When cubic PbTiO3 (Pm-3m) (optimization started from an orthorhombic Pmmm cell) is calculated with r2SCAN (remark: doubtful: it includes the strain energy of another functional's geometry), the total-energy difference E − E_P4mm is 27.51 meV atom⁻¹.